DFT results

Compound & Symmetry & Case & Method & Remark & E$_{vac}$ − E$_{CBM}$ [eV] \\
\hline
(010) copper molybdate-III surface & P$\bar{1}$ & 9.7 Å film & GGA-PBEsol & not the ground state & 6.50 \\